r2SCAN+rVV10 gives Bi₂PbTe₇ in P3̄m1, trigonal a compression modulus of 30 GPa.
r2SCAN+U gives MoVO₂(0 1 0) in Pc, monoclinic a H₂O adsorption energy (ΔE_ads) at a cationic metal or metalloid center of -1.02 eV, a NH₃ adsorption energy (ΔE_ads) at a cationic metal or metalloid center of -1.13 eV and a ΔΔE_ads(H₂O − NH₃) at a metal/metalloid ion site of 0.11 eV.
HSE predicts that HgSc2HfS6 in C2/m has a calculated min. direct gap of 2.35 eV and a calculated energy gap including spin-orbit interaction of 2.33 eV.
r2SCAN+rVV10 predicts that the (010) surface of Rb5Ce2GdS8 in C2/m (remark: may be polar) has a γ_surf of 0.53 J m⁻².
r2SCAN+rVV10 predicts that Cs2RbMg2Cl7 in I4/mmm has a volume of 28.0 Å³ per atom.
HSE predicts that yttrium fluoride in P3̄c1, trigonal has a calculated min. direct gap of 10.02 eV.
optB86b-vdW gives BiPd(0 0 1) in P4/nmm, tetragonal an electron work function of 4.08 eV.
HSEsol predicts that Zn₁₇Cd₁₈BaSe₃₆ in I4̄2m, tetragonal has a ΔHf of -0.81 eV per atom.
r2SCAN+rVV10 gives HfCdMgS₄(1 0 1) in Imma, orthorhombic a γ_surf of 0.67 J m⁻².
an optimally tuned hybrid with spin-orbit coupling gives CuLu₃SiS₇ in P6₃, hexagonal a calculated band-gap energy of 3.46 eV.
r2SCAN, against HSE06's band edges predicts that H at an interstitial site in NiB₄₈As₈ in Cm, monoclinic has a donor ionization energy ΔED from the conduction band edge of 0.39 eV, an acceptor charge transition level referenced to the VBM of 1.76 eV, a distance of the deepest charge transition level from the closer band edge of 0.39 eV and a formation energy of interstitial H⁺ with the Fermi level at the valence band maximum of 0.82 eV.
r2SCAN+rVV10 gives the (11-1) surface of Ag2Mg7SnTe10 in P2 (remark: may be polar) a γ_surf of 0.48 J m⁻².
r²SCAN gives AgMgAcAs₂ in P3m1, trigonal a ρ of 6.68 g/cm^3, an energy above the convex hull of competing phases of -16 meV per atom and a cohesive energy of 3.77 eV per atom.
r2SCAN+U (on a learned potential's structures, which DFT didn't relax again where its forces were small, with any size correction from that potential's own relaxations) predicts that nickel orthovanadate in P2₁/c, monoclinic (remark: here with no correction for the supercell's size) has a migration energy Em of Cu_i along the easiest route of 2.73 eV.
r²SCAN gives niobium dioxide chloride(1 1 0) in P4/n, tetragonal (remark: may be polar) a γ_surf of 0.92 J m⁻².
r²SCAN gives Al₅LiSb₄Te₂(0 0 1) in C2, monoclinic a γ_surf of 0.58 J m⁻².